Computed values

Q: What does r2SCAN ΔSCF on r2SCAN+rVV10 geometries give for an O atom (in C3NiO3; bonded to C; O-C 1.16 Å; one of 2 alike) of the adsorbed product of the step Ni(CO)4 → Ni(CO)3* + CO* on pristine Pt(111) (surface coverage 0.94 nm⁻²) (remark: not checked against measurements; the program warned about the relaxation's electronic state; the product may have lower forms)?
A: The O 1s binding energy shift relative to O bonded to C in gas-phase Ni(CO)₄ (work function of the adsorbate-free surface added) is -3.10 eV, the O 1s BE shift, initial-state part (adsorbate-free surface WF added, reference: O bonded to C in gas-phase Ni(CO)₄) is -0.12 eV and the O 1s BE shift due to final-state effects, referenced to O bound to C in Ni(CO)₄ vapor (WF of the adsorbate-free surface added to the BE) is -2.98 eV.

Task: estimate the LAK ΔSCF on r2SCAN geometries result for an O atom (neighbours In at 2.08 Å (which has 5 O), In at 2.09 Å (5 O), Zn at 2.18 Å (5 O), In at 2.38 Å (5 O); 1.88 Å from the defect) at an O vacancy (charge +2; the missing O was bonded to 2 In and 1 Zn; nearest metals Zn at 2.3 Å, In at 2.3 Å, In at 2.5 Å, Zn at 3.0 Å and Zn at 3.1 Å) in amorphous oxide of In and Zn in the atomic ratio 5:1 (remark: not checked against measurements; a learned potential made the glass; without the cell's charged background, about 0.2 eV higher per unit of positive charge).
Answer: O 1s XPS binding energy shift vs. the mean over O atoms in the defect-free film 0.64 eV

Q: What does HSE06 ΔSCF give for an O atom (bonded to 2 Si at 1.65 to 1.66 Å with an angle of 139°; 2.6 Å from the defect's centre; 2.9 Å into the amorphous SiO2 from the Si0.5Ge0.5/SiO2 interface at the channel's upper face) at an O vacancy (charge 0; 2.3 Å into the amorphous SiO2 from the Si0.5Ge0.5/SiO2 interface at the channel's upper face) in a stack of HfO₂/SiO₂ bilayer on (001)-oriented Si₀.₅Ge₀.₅ epitaxially strained to the Si lattice (remark: atoms' shifts narrowly missed their lab check; one small model of the interface; the alloy is an ordered stand-in)?
A: The O 1s CLS vs. the same atom with the defect absent is -0.38 eV.

Q: What does LAK ΔSCF on r2SCAN geometries give for an O atom (neighbours Zn at 1.84 Å (which has 4 O), Zn at 1.86 Å (4 O), In at 2.05 Å (5 O); 3.91 Å from the defect) at interstitial H (charge -1; as H on metal; nearest metals Zn at 1.6 Å, In at 2.0 Å, Zn at 2.4 Å, Zn at 2.7 Å and Zn at 3.1 Å) in amorphous oxide of In and Zn in the atomic ratio 1:1 (remark: not checked against measurements; a learned potential made the glass; usually not the lowest form at this charge; includes a lasting rearrangement of the glass; without the cell's charged background, about 0.2 eV higher per unit of positive charge)?
A: The O 1s XPS binding energy shift vs. the mean over O atoms in the defect-free film is -0.42 eV.